Relaxed structures from a DFT study of interstitial H near the interface of SiO2 on the polar faces of 4H-SiC (model 3)

They can include metastable forms and reference structures, such as a clean host or a free molecule. Learned potentials proposed many of the starting structures, and made any amorphous part.

A periodic cell (C91H9O62Si119, charge +2, net moment 1 μB), relaxed in r2SCAN:
281
Lattice="11.0972 0 0 -0.4268 11.089 0 -0.2774 0.1456 26.3739" pbc="T T T"
C 7.161 3.753 0.628
C 4.143 4.514 0.595
C 3.303 7.504 0.563
C 5.55 9.698 0.591
C 0.067 0.073 0.741
C 5.061 1.548 0.681
C 1.994 2.202 0.747
C 10.167 3.018 0.724
C 1.185 5.237 0.73
C 6.346 6.726 0.716
C 8.088 0.805 0.808
C 9.328 5.97 0.772
C 0.361 8.185 0.775
C 8.549 8.992 0.801
C 2.443 10.429 0.812
Si 3.748 2.772 1.23
Si 5.048 7.971 1.245
Si 9.819 1.285 1.322
Si 6.767 2.037 1.308
Si 0.756 3.518 1.332
Si 8.878 4.246 1.295
Si 5.877 4.995 1.27
Si 2.892 5.76 1.256
Si 8.063 7.212 1.319
Si 4.219 10.91 1.252
Si -0.078 6.468 1.354
Si 2.056 8.673 1.355
Si 10.261 9.459 1.398
Si 7.21 10.188 1.363
Si 1.656 0.56 1.616
C 9.773 1.291 3.224
C 6.754 2.037 3.194
C 3.753 2.774 3.154
C 0.778 3.511 3.221
C 8.881 4.244 3.193
C 5.891 4.992 3.163
C 2.913 5.746 3.163
C -0.069 6.471 3.237
C 8.046 7.226 3.207
C 5.043 7.963 3.154
C 2.069 8.68 3.241
C 7.192 10.163 3.231
C 4.201 10.9 3.171
C 10.208 9.438 3.272
C 1.646 0.555 3.402
Si 6.33 0.308 3.834
Si 8.467 2.522 3.834
Si 5.466 3.271 3.809
Si 2.489 4.017 3.819
Si 10.59 4.748 3.848
Si 7.605 5.486 3.818
Si 4.615 6.233 3.802
Si 6.751 8.439 3.835
Si 3.774 9.182 3.838
Si 3.377 1.06 3.873
Si 0.348 1.809 3.914
Si 1.638 6.958 3.858
Si 9.752 7.707 3.866
Si 0.797 9.898 3.937
Si 8.907 10.661 3.87
C 6.329 0.302 5.728
C 8.465 2.521 5.73
C 5.47 3.268 5.708
C 2.491 4.011 5.723
C 10.599 4.747 5.742
C 7.606 5.483 5.717
C 4.617 6.228 5.705
C 6.748 8.432 5.729
C 3.77 9.181 5.737
C 3.361 1.053 5.76
C 0.354 1.797 5.787
C 1.639 6.96 5.75
C 9.747 7.703 5.757
C 0.79 9.909 5.809
C 8.896 10.653 5.759
Si 6.751 2.029 6.343
Si 5.895 4.993 6.338
Si 1.643 0.559 6.403
Si 9.743 1.292 6.38
Si 3.771 2.781 6.362
Si 0.788 3.524 6.382
Si 8.892 4.251 6.351
Si 2.919 5.73 6.364
Si -0.066 6.472 6.381
Si 8.036 7.206 6.359
Si 5.043 7.943 6.361
Si 2.072 8.676 6.401
Si 10.173 9.421 6.408
Si 7.184 10.153 6.364
Si 4.202 10.899 6.374
C 6.744 2.025 8.225
C 3.758 2.78 8.244
C 8.895 4.256 8.232
C 5.886 4.994 8.226
C 8.038 7.209 8.244
C 1.631 0.561 8.295
C 9.741 1.287 8.255
C 0.787 3.522 8.27
C 2.909 5.732 8.257
C -0.065 6.482 8.271
C 5.034 7.939 8.251
C 2.061 8.681 8.291
C 10.17 9.426 8.297
C 7.18 10.146 8.252
C 4.187 10.897 8.257
Si 7.18 3.758 8.832
Si -0.082 0.062 8.931
Si 8.033 0.786 8.861
Si 5.029 1.54 8.87
Si 2.067 2.288 8.919
Si 10.172 3.009 8.874
Si 4.178 4.494 8.886
Si 1.208 5.246 8.912
Si 9.325 5.985 8.88
Si 6.333 6.717 8.867
Si 3.333 7.443 8.92
Si 0.357 8.201 8.944
Si 8.469 8.92 8.919
Si 5.47 9.66 8.883
Si 2.484 10.406 8.916
C 8.021 0.775 10.733
C 7.178 3.761 10.695
C 6.336 6.721 10.745
C -0.095 0.07 10.84
C 5.012 1.54 10.753
C 2.064 2.295 10.825
C 10.167 2.999 10.752
C 4.164 4.496 10.78
C 1.195 5.249 10.811
C 9.337 5.99 10.764
C 3.317 7.439 10.83
C 8.474 8.911 10.832
C 5.461 9.655 10.768
C 2.474 10.412 10.809
C 0.355 8.216 10.863
Si 6.738 2.03 11.287
Si 8.894 4.255 11.311
Si 5.89 4.994 11.313
Si 1.624 0.567 11.443
Si 9.682 1.301 11.431
Si 0.757 3.524 11.416
Si 8.039 7.167 11.442
Si 5.039 7.926 11.397
Si 7.17 10.145 11.392
Si 4.187 10.899 11.394
Si 3.778 2.787 11.473
Si 2.888 5.711 11.481
Si -0.07 6.487 11.468
Si 2.067 8.705 11.496
Si 10.165 9.444 11.519
C 6.733 2.006 13.097
C 8.92 4.261 13.131
C 5.872 4.996 13.13
C 1.624 0.596 13.323
C 0.727 3.525 13.294
C 5.043 7.889 13.271
C 7.156 10.117 13.267
C 4.207 10.891 13.275
C 9.63 1.307 13.355
C 2.879 5.686 13.441
C -0.049 6.494 13.387
C 8.043 7.118 13.369
C 2.095 8.73 13.43
C 3.809 2.788 13.455
C 10.169 9.467 13.478
Si 6.337 0.342 13.774
Si 0.257 1.803 13.847
Si 3.376 1.03 13.926
Si 8.298 2.665 13.867
Si 5.663 3.31 13.899
Si 10.526 4.765 13.887
Si 7.551 5.275 13.89
Si 4.645 6.148 13.874
Si 6.753 8.36 13.855
Si 2.404 3.925 14.05
Si 1.661 7.007 14.042
Si 9.73 7.692 14.025
Si 3.867 9.171 13.968
Si 8.794 10.669 14.003
Si 0.817 10.001 14.068
C 7.179 3.74 15.117
O 6.456 0.562 15.393
O 3.435 0.835 15.55
O 0.113 1.868 15.46
O 10.209 4.809 15.513
O 4.855 5.941 15.489
H 9.717 7.659 15.508
O 6.71 8.261 15.482
O 4.23 9.157 15.602
O 8.473 10.685 15.641
O 2.067 3.646 15.684
O 1.766 7.214 15.681
O 1.008 10.249 15.714
H 7.185 3.741 16.203
Si 7.117 11.096 16.447
Si 1.035 2.651 16.526
Si 5.548 8.751 16.5
Si 2.397 0.165 16.593
Si 10.504 4.86 17.097
Si 4.683 6.061 17.081
Si 1.833 6.76 17.232
O 1.724 1.45 17.347
O 6.302 9.958 17.29
O 7.911 1.199 17.47
O 0.02 3.422 17.523
O 0.549 5.885 17.495
O 3.149 5.881 17.496
O 5.191 7.545 17.516
O 5.467 4.879 17.839
O 2.689 10.503 17.82
O 9.293 5.42 18.025
O 1.787 7.837 18.442
Si 7.54 1.673 18.933
O 6.945 3.152 19.024
Si 5.639 4.092 19.228
Si 2.503 10.489 19.423
Si 9.58 6.18 19.45
O 10.462 7.558 19.461
O 4.385 3.144 19.634
O 6.528 0.634 19.686
Si 0.85 8.176 19.731
O 8.888 1.617 19.835
O 1.08 9.796 19.841
O 3.77 9.591 19.932
O 8.124 6.58 20.007
O 2.994 0.895 20.079
O 10.342 5.046 20.363
O 5.919 5.149 20.417
O 5.83 7.806 20.457
Si 3.753 2.154 20.756
Si 6.726 6.501 20.793
Si 4.712 8.834 21
Si 6.13 0.488 21.224
O 1.3 7.609 21.194
Si 9.063 1.658 21.402
O 4.971 1.496 21.649
O 5.543 10.067 21.712
O 2.867 2.999 21.794
O 10.093 0.547 21.897
Si 10.304 4.446 21.857
O 9.338 3.118 21.956
O 3.781 8.035 22.028
O 7.487 1.123 22.128
O 2.692 5.649 22.095
Si 2.408 7.231 22.308
O 7.072 6.417 22.379
O 0.626 4.054 22.486
Si 2.232 4.208 22.659
O 9.6 5.554 22.765
O 8.906 9.517 23.229
Si 8.22 6.005 23.428
Si 9.574 10.974 23.37
Si 7.36 1.067 23.88
O 1.994 7.587 23.869
O -0.116 11.139 24.098
O 8.895 0.744 24.208
O 2.67 4.174 24.231
O 5.763 11.166 24.336
O 7.108 2.491 24.443
O 8.644 7.244 24.35
Si 8.132 8.738 24.431
O 7.743 4.916 24.485
O 6.523 8.754 24.453
O 5.244 4.106 24.595
O 3.982 9.088 24.629
O 4.072 6.393 24.724
Si 3.175 7.725 25.032
Si 3.895 4.82 25.105
Si 5.38 9.734 25.095
Si 6.733 3.88 25.161
Si 0.848 0.434 25.571
O 1.402 1.998 25.704
O 8.622 9.449 25.78
O 1.766 10.576 25.762
H 4.799 1.682 25.956
H 9.919 3.157 25.999
H 0.849 5.371 26.005
H 6.097 6.865 25.994
H 7.878 0.908 26.102
H 9.094 6.13 26.058
H 0.081 8.341 26.051

A periodic cell (C91H9O62Si119, charge -1), relaxed in r2SCAN:
281
Lattice="11.0972 0 0 -0.4268 11.089 0 -0.2774 0.1456 26.3739" pbc="T T T"
C 8.076 0.802 0.62
C 4.989 1.56 0.633
C 4.116 4.509 0.601
C 3.265 7.49 0.576
C 5.503 9.599 0.618
C 0.045 0.056 0.739
C 1.949 2.194 0.749
C 10.128 3.025 0.725
C 7.128 3.746 0.676
C 1.149 5.229 0.74
C 9.289 5.974 0.792
C 6.312 6.7 0.756
C 0.328 8.182 0.787
C 8.483 9.01 0.833
C 2.44 10.423 0.843
Si 3.706 2.761 1.219
Si 9.775 1.269 1.252
Si 6.715 1.956 1.31
Si 0.719 3.505 1.329
Si 8.834 4.242 1.313
Si 5.855 4.971 1.296
Si 2.86 5.75 1.255
Si 8.022 7.222 1.34
Si 5.012 7.938 1.278
Si 4.254 10.907 1.283
Si -0.112 6.465 1.361
Si 2.03 8.675 1.364
Si 10.213 9.454 1.396
Si 7.108 10.244 1.384
Si 1.636 0.544 1.612
H 6.315 0.282 1.935
C 9.723 1.276 3.191
C 6.731 2.064 3.216
C 3.72 2.763 3.159
C 0.743 3.502 3.225
C 8.856 4.24 3.212
C 5.854 4.987 3.19
C 2.88 5.734 3.171
C -0.101 6.461 3.248
C 8.015 7.21 3.229
C 5.007 7.947 3.188
C 4.122 10.881 3.217
C 2.035 8.662 3.256
C 10.181 9.425 3.279
C 7.195 10.132 3.269
C 1.604 0.548 3.405
Si 6.299 0.297 3.758
Si 8.434 2.515 3.829
Si 5.437 3.263 3.814
Si 2.457 4.002 3.816
Si 7.574 5.473 3.827
Si 4.582 6.223 3.818
Si 6.727 8.429 3.846
Si 3.334 1.046 3.881
Si 0.301 1.793 3.893
Si 10.561 4.739 3.85
Si 1.606 6.946 3.861
Si 9.722 7.699 3.869
Si 3.734 9.171 3.854
Si 0.767 9.887 3.933
Si 8.881 10.646 3.868
C 6.298 0.293 5.716
C 8.438 2.511 5.736
C 5.436 3.257 5.721
C 2.459 4.001 5.729
C 7.575 5.473 5.732
C 4.584 6.216 5.725
C 6.717 8.421 5.746
C 3.324 1.048 5.774
C 0.318 1.788 5.782
C 10.569 4.74 5.752
C 1.608 6.95 5.761
C 9.717 7.695 5.768
C 3.738 9.168 5.757
C 0.761 9.901 5.814
C 8.872 10.649 5.768
Si 6.719 2.011 6.331
Si 5.863 4.982 6.342
Si 1.61 0.554 6.397
Si 9.711 1.284 6.379
Si 3.739 2.774 6.363
Si 0.755 3.514 6.376
Si 8.86 4.24 6.351
Si 2.885 5.721 6.366
Si -0.098 6.465 6.381
Si 8.004 7.199 6.362
Si 5.012 7.934 6.367
Si 2.041 8.669 6.403
Si 10.142 9.416 6.405
Si 7.147 10.154 6.351
Si 4.179 10.896 6.365
C 6.719 2.017 8.229
C 8.87 4.247 8.24
C 5.861 4.984 8.237
C 1.603 0.553 8.298
C 9.715 1.279 8.261
C 3.731 2.772 8.253
C 0.76 3.512 8.274
C 2.881 5.723 8.266
C -0.092 6.473 8.28
C 8.013 7.2 8.254
C 5.008 7.93 8.263
C 2.033 8.673 8.3
C 10.144 9.417 8.304
C 7.155 10.139 8.255
C 4.161 10.89 8.261
Si 7.153 3.749 8.831
Si 10.987 0.056 8.927
Si 8.005 0.78 8.857
Si 5.003 1.534 8.865
Si 2.039 2.281 8.915
Si 10.145 3.002 8.873
Si 4.152 4.488 8.884
Si 1.179 5.237 8.909
Si 9.297 5.977 8.879
Si 6.306 6.71 8.867
Si 3.305 7.437 8.919
Si 0.328 8.194 8.942
Si 8.44 8.915 8.914
Si 5.443 9.657 8.879
Si 2.458 10.401 8.911
C 8 0.768 10.736
C 7.159 3.753 10.701
C 10.98 0.063 10.845
C 4.992 1.533 10.757
C 2.041 2.287 10.83
C 10.146 2.992 10.758
C 4.143 4.489 10.784
C 1.173 5.24 10.816
C 9.315 5.981 10.77
C 6.315 6.713 10.751
C 3.296 7.432 10.836
C 8.452 8.904 10.836
C 5.44 9.648 10.771
C 2.452 10.405 10.813
C 0.333 8.208 10.87
Si 6.719 2.02 11.283
Si 8.877 4.245 11.312
Si 5.872 4.984 11.309
Si 1.604 0.557 11.44
Si 9.664 1.291 11.425
Si 0.736 3.514 11.413
Si 8.021 7.158 11.437
Si 5.021 7.918 11.391
Si 7.151 10.137 11.387
Si 4.168 10.89 11.389
Si 3.758 2.778 11.465
Si 2.87 5.701 11.475
Si -0.089 6.477 11.465
Si 2.047 8.696 11.492
Si 10.146 9.436 11.515
C 6.713 1.999 13.097
C 8.903 4.256 13.137
C 5.854 4.988 13.128
C 1.604 0.59 13.327
C 0.707 3.52 13.298
C 5.026 7.884 13.27
C 7.137 10.112 13.266
C 4.187 10.885 13.278
C 9.611 1.301 13.357
C 2.863 5.679 13.442
C -0.065 6.489 13.39
C 8.025 7.113 13.37
C 2.078 8.724 13.434
C 3.79 2.784 13.453
C 10.152 9.462 13.485
Si 6.32 0.335 13.774
Si 0.237 1.796 13.846
Si 6.738 8.355 13.849
Si 3.359 1.026 13.92
Si 8.281 2.655 13.863
Si 5.645 3.302 13.894
Si 10.511 4.761 13.891
Si 7.534 5.268 13.886
Si 4.631 6.142 13.867
Si 2.387 3.917 14.046
Si 1.649 6.998 14.039
Si 9.713 7.685 14.021
Si 3.852 9.164 13.966
Si 8.775 10.663 14.002
Si 0.804 9.995 14.072
C 7.162 3.73 15.115
O 6.437 0.554 15.393
O 3.422 0.848 15.546
O 0.091 1.864 15.461
O 10.208 4.825 15.525
O 4.854 5.942 15.482
H 9.7 7.652 15.505
O 6.7 8.256 15.477
O 4.219 9.146 15.603
O 8.452 10.68 15.64
O 2.048 3.638 15.684
O 1.774 7.196 15.68
O 1.013 10.244 15.721
H 7.168 3.723 16.201
Si 1.013 2.646 16.527
Si 5.542 8.747 16.499
Si 7.102 11.105 16.456
Si 2.401 0.167 16.598
Si 10.512 4.878 17.11
Si 4.711 6.044 17.078
Si 1.866 6.75 17.232
O 1.705 1.445 17.345
O 6.293 9.953 17.287
O 7.902 1.205 17.464
O 0.001 3.424 17.522
O 0.59 5.867 17.507
O 3.177 5.862 17.495
O 5.204 7.534 17.514
O 5.517 4.862 17.804
O 2.732 10.53 17.812
O 9.323 5.486 18.032
O 1.834 7.849 18.417
Si 7.607 1.663 18.964
O 7.049 3.178 19.015
Si 5.734 4.099 19.212
O 10.515 7.641 19.424
Si 2.595 10.524 19.427
Si 9.634 6.26 19.455
O 4.477 3.165 19.627
O 6.53 0.678 19.687
Si 0.918 8.212 19.72
O 9.007 1.593 19.774
O 1.168 9.824 19.835
O 3.848 9.606 19.91
O 8.185 6.669 20.019
O 3.08 0.93 20.064
O 5.987 5.213 20.351
O 10.432 5.163 20.359
O 5.895 7.865 20.509
Si 3.858 2.175 20.766
Si 6.782 6.547 20.804
Si 4.787 8.923 21.04
O 1.363 7.612 21.166
Si 6.289 0.594 21.304
Si 9.074 1.667 21.385
O 5.04 1.542 21.677
O 5.586 10.152 21.748
O 2.927 3.043 21.751
O 9.434 3.166 21.82
Si 10.364 4.481 21.826
O 10.146 0.626 21.979
O 7.619 1.223 21.971
O 3.818 8.11 22.029
O 2.795 5.688 22.083
Si 2.472 7.264 22.3
O 0.703 4.129 22.447
O 7.115 6.379 22.378
Si 2.305 4.245 22.632
O 9.643 5.55 22.774
O 8.764 9.621 23.255
Si 8.262 5.989 23.447
Si 9.52 11.045 23.437
O 2.01 7.594 23.849
O -0.109 11.023 24.107
O 2.717 4.183 24.207
O 8.683 7.274 24.309
O 9.037 0.849 24.411
Si 8.062 8.737 24.423
O 7.777 4.896 24.498
O 6.455 8.595 24.468
O 7.127 2.423 24.635
O 5.287 4.147 24.602
O 3.964 9.105 24.633
O 5.989 11.081 24.634
O 4.068 6.409 24.742
Si 3.168 7.741 25.045
Si 3.924 4.828 25.114
Si 7.607 0.99 25.168
Si 6.759 3.863 25.207
Si 5.394 9.654 25.162
Si 0.835 0.39 25.565
O 1.362 1.971 25.699
O 8.51 9.448 25.79
O 1.759 10.551 25.783
H 4.687 1.715 25.91
H 9.883 3.195 26
H 0.815 5.368 26.015
H 6.06 6.848 26.034
H 9.048 6.135 26.078
H 0.049 8.336 26.063

A periodic cell (C91H9O62Si119, charge -1), relaxed in r2SCAN:
281
Lattice="11.0972 0 0 -0.4268 11.089 0 -0.2774 0.1456 26.3739" pbc="T T T"
C 8.032 0.746 0.622
C 7.103 3.801 0.622
C 4.117 4.5 0.594
C 3.273 7.487 0.581
C 0.039 0.056 0.739
C 5.069 1.539 0.711
C 1.978 2.184 0.748
C 10.176 3.02 0.666
C 1.158 5.227 0.739
C 5.505 9.647 0.662
C 9.29 5.939 0.791
C 6.308 6.72 0.754
C 0.332 8.17 0.787
C 8.515 8.971 0.815
C 2.422 10.412 0.832
Si 3.738 2.744 1.227
Si 9.747 1.294 1.26
Si 6.833 2.058 1.342
Si 0.738 3.498 1.319
Si 8.834 4.172 1.324
Si 5.847 4.989 1.283
Si 2.864 5.741 1.256
Si 8.036 7.189 1.333
Si 5.012 7.949 1.29
Si 7.176 10.179 1.347
Si 4.2 10.904 1.269
Si -0.118 6.448 1.357
Si 2.027 8.661 1.364
Si 10.231 9.452 1.396
Si 1.624 0.545 1.609
H 8.394 2.52 1.943
C 9.759 1.25 3.202
C 6.67 2.008 3.238
C 3.714 2.765 3.161
C 0.742 3.499 3.221
C 8.865 4.285 3.234
C 5.858 4.979 3.184
C 2.884 5.731 3.171
C -0.093 6.462 3.245
C 8.013 7.223 3.223
C 5.008 7.943 3.19
C 7.164 10.168 3.228
C 4.165 10.881 3.191
C 2.039 8.665 3.254
C 10.178 9.42 3.277
C 1.621 0.541 3.403
Si 8.432 2.512 3.725
Si 6.29 0.297 3.845
Si 5.425 3.253 3.818
Si 2.452 3.999 3.814
Si 7.579 5.482 3.83
Si 4.586 6.214 3.818
Si 6.724 8.438 3.833
Si 3.74 9.169 3.848
Si 3.348 1.048 3.872
Si 0.313 1.787 3.896
Si 10.562 4.743 3.854
Si 1.609 6.944 3.858
Si 9.726 7.693 3.866
Si 0.767 9.886 3.933
Si 8.884 10.651 3.861
C 6.3 0.287 5.744
C 8.438 2.51 5.704
C 5.438 3.262 5.724
C 2.462 4 5.727
C 7.573 5.477 5.733
C 4.585 6.218 5.723
C 6.721 8.427 5.736
C 3.331 1.045 5.767
C 0.324 1.787 5.782
C 10.576 4.739 5.754
C 1.611 6.951 5.758
C 9.719 7.693 5.764
C 3.739 9.172 5.751
C 0.761 9.9 5.812
C 8.867 10.644 5.761
Si 6.735 2.025 6.326
Si 8.86 4.231 6.334
Si 5.865 4.985 6.343
Si 1.611 0.554 6.394
Si 9.704 1.292 6.361
Si 3.742 2.775 6.361
Si 0.758 3.513 6.376
Si 2.887 5.72 6.364
Si -0.096 6.462 6.379
Si 8.006 7.198 6.358
Si 5.014 7.936 6.36
Si 2.041 8.668 6.399
Si 10.141 9.414 6.401
Si 7.156 10.147 6.363
Si 4.173 10.893 6.376
C 6.721 2.018 8.225
C 3.733 2.771 8.25
C 8.871 4.246 8.231
C 5.862 4.985 8.236
C 8.013 7.202 8.25
C 1.606 0.552 8.295
C 9.716 1.279 8.251
C 0.762 3.511 8.273
C 2.883 5.723 8.263
C -0.09 6.474 8.277
C 5.01 7.932 8.257
C 2.035 8.673 8.296
C 10.145 9.418 8.299
C 7.157 10.138 8.258
C 4.162 10.889 8.264
Si 7.157 3.75 8.827
Si 10.987 0.058 8.921
Si 8.008 0.782 8.853
Si 5.006 1.536 8.863
Si 2.04 2.281 8.912
Si 10.144 3.001 8.865
Si 4.153 4.488 8.882
Si 1.18 5.237 8.906
Si 9.298 5.975 8.872
Si 6.308 6.711 8.864
Si 3.307 7.437 8.915
Si 0.329 8.194 8.938
Si 8.443 8.914 8.914
Si 5.445 9.656 8.879
Si 2.457 10.401 8.911
C 8.001 0.768 10.733
C 7.16 3.753 10.697
C 6.316 6.714 10.747
C 10.982 0.064 10.84
C 4.993 1.534 10.754
C 2.043 2.287 10.827
C 10.147 2.992 10.752
C 4.144 4.489 10.781
C 1.175 5.241 10.812
C 9.316 5.982 10.765
C 3.298 7.432 10.832
C 8.454 8.904 10.835
C 5.441 9.649 10.77
C 2.453 10.405 10.811
C 0.335 8.209 10.866
Si 6.721 2.021 11.28
Si 8.878 4.245 11.306
Si 5.873 4.984 11.305
Si 1.604 0.558 11.436
Si 9.665 1.292 11.421
Si 0.737 3.514 11.408
Si 8.022 7.158 11.433
Si 5.022 7.918 11.389
Si 7.153 10.138 11.384
Si 4.169 10.891 11.387
Si 3.759 2.778 11.463
Si 2.87 5.702 11.471
Si -0.088 6.478 11.459
Si 2.048 8.696 11.489
Si 10.147 9.437 11.511
C 6.715 2 13.094
C 8.904 4.257 13.132
C 5.855 4.989 13.125
C 1.605 0.591 13.324
C 0.708 3.52 13.293
C 5.027 7.885 13.267
C 7.138 10.113 13.264
C 4.188 10.886 13.275
C 9.611 1.302 13.352
C 2.864 5.68 13.438
C -0.064 6.49 13.385
C 8.026 7.113 13.366
C 2.079 8.725 13.431
C 3.791 2.784 13.45
C 10.153 9.463 13.482
Si 6.32 0.336 13.771
Si 0.238 1.798 13.841
Si 6.739 8.355 13.845
Si 3.359 1.028 13.917
Si 8.283 2.656 13.859
Si 5.647 3.303 13.891
Si 10.512 4.762 13.883
Si 7.536 5.268 13.882
Si 4.631 6.142 13.863
Si 2.387 3.918 14.041
Si 1.649 6.999 14.036
Si 9.714 7.686 14.017
Si 3.853 9.164 13.964
Si 8.776 10.665 13.999
Si 0.804 9.996 14.068
C 7.164 3.731 15.111
O 6.436 0.554 15.39
O 3.421 0.849 15.543
O 0.09 1.867 15.456
O 10.211 4.827 15.516
O 4.851 5.942 15.477
H 9.702 7.652 15.501
O 6.701 8.255 15.473
O 4.22 9.146 15.601
O 8.452 10.683 15.637
O 2.047 3.641 15.68
O 1.772 7.197 15.677
O 1.011 10.246 15.718
H 7.17 3.724 16.197
Si 1.011 2.65 16.522
Si 5.544 8.746 16.496
Si 7.101 11.105 16.453
Si 2.397 0.171 16.594
Si 10.51 4.882 17.101
Si 4.708 6.044 17.073
Si 1.863 6.754 17.23
O 1.702 1.449 17.341
O 6.294 9.951 17.284
O 7.897 1.206 17.462
O -0.002 3.428 17.516
O 0.588 5.87 17.505
O 3.174 5.866 17.494
O 5.205 7.532 17.51
O 5.511 4.856 17.796
O 2.725 10.534 17.81
O 9.316 5.496 18.012
O 1.83 7.852 18.417
Si 7.598 1.662 18.963
O 7.042 3.178 19.015
Si 5.727 4.099 19.207
Si 9.624 6.267 19.437
O 10.51 7.644 19.419
Si 2.579 10.533 19.424
O 4.47 3.168 19.627
O 6.519 0.679 19.683
Si 0.912 8.217 19.717
O 8.996 1.587 19.775
O 1.153 9.831 19.827
O 3.83 9.618 19.916
O 8.172 6.679 19.992
O 3.06 0.941 20.059
O 5.98 5.22 20.34
O 10.418 5.162 20.334
O 5.876 7.875 20.478
Si 3.844 2.179 20.764
Si 6.769 6.562 20.777
Si 4.777 8.93 21.033
O 1.361 7.625 21.165
Si 6.276 0.596 21.301
Si 9.057 1.673 21.386
O 5.021 1.536 21.673
O 5.584 10.152 21.744
O 2.917 3.05 21.751
O 9.417 3.175 21.81
Si 10.349 4.488 21.805
O 10.127 0.637 21.992
O 7.602 1.232 21.971
O 3.819 8.114 22.033
O 2.785 5.694 22.079
Si 2.469 7.271 22.299
O 0.687 4.138 22.427
O 7.101 6.416 22.353
Si 2.287 4.253 22.627
O 9.626 5.566 22.74
O 8.757 9.618 23.252
Si 8.242 5.995 23.415
Si 9.503 11.048 23.445
O 2.014 7.599 23.852
O -0.124 11.03 24.109
O 2.681 4.195 24.206
O 8.666 7.264 24.297
O 9.007 0.828 24.428
O 7.741 4.889 24.437
Si 8.067 8.731 24.423
O 6.46 8.619 24.516
O 7.118 2.422 24.638
O 5.249 4.119 24.558
O 5.939 11.098 24.623
O 4.066 6.4 24.742
O 3.966 9.1 24.666
Si 3.908 4.817 25.104
Si 3.168 7.73 25.052
Si 7.571 0.984 25.17
Si 6.728 3.872 25.17
Si 5.385 9.675 25.183
Si 0.827 0.386 25.568
O 1.388 1.955 25.698
O 8.564 9.416 25.787
O 1.751 10.533 25.777
H 9.978 3.208 25.947
H 4.795 1.669 25.984
H 0.824 5.364 26.014
H 6.053 6.86 26.033
H 9.05 6.101 26.075
H 0.053 8.33 26.063
